dissociation of adsorbed cyclo[CH(SiI2)CHCHCHCH] into adsorbed cyclo[CH(SiI)CHCHCHCH] and adsorbed I on the Si-terminated hexagonal MoSi2(10-11) slab by harmonic transition-state theory on rev-vdW-DF2 (remark: this method missed its lab check on barriers; the surface itself rearranges; the saddle has no imaginary mode on a rigid slab; the barrier may be too low, as DFT didn't follow the whole path) → log10(k_f/s⁻¹) at 200 °C 11.0, log10(k_f/s⁻¹) at 300 °C 11.2, log10(k_f/s⁻¹) at 400 °C 11.4, log10 k_b (s⁻¹ per site, unit coverages) at 300 °C 1.6
surface reaction CH3OH(ads) + I(ads) → CH3O(ads) + HI(ads) on Mo(110) bearing 5.3 preadsorbed I per nm², 1.12 nm² cell by harmonic transition-state theory on r2SCAN+rVV10//rev-vdW-DF2 (remark: the same calculation in rev-vdW-DF2 missed its lab check on clean surfaces' barriers; the layer rearranges into a higher form than its reference, and a lower one may exist) → log10 of the site-normalized forward rate constant in s⁻¹ at unit coverages, 200 °C -2.7, log10 of the site-normalized forward rate constant in s⁻¹ at unit coverages, 300 °C 0.0, log10 of the site-normalized forward rate constant in s⁻¹ at unit coverages, 400 °C 1.9, log10 k_b (s⁻¹ per site, unit coverages) at 300 °C 5.8